ωB97M-V//r2SCAN+rVV10 predicts that H$_2$O$_2$ on Si(111) whose top Si atoms each carry one CH$_3$ (coverage 0.87 per nm², reacted: split into OH2 (unbound) and O (on Si), 1 O-O and 1 O-H bonds opened and 1 O-H bond formed) (remark: not checked against measurements; other products may be lower) has a reactive adsorption energy from the gas (negative if exothermic) of -4.56 eV.
ωB97M-V//r2SCAN+rVV10 gives N,N'-dimethyl-2,4-pentanediimine (enamine) adsorbed on α-cristobalite SiO2(101) with 4.9 single silanols per nm² (coverage 0.61 per nm², reacted: C7H15N2 (with H from the surface, unbound)) (remark: the same calculation in r2SCAN+rVV10 missed its lab check; other products may be lower) a reactive adsorption energy from the gas (negative if exothermic) of -1.23 eV.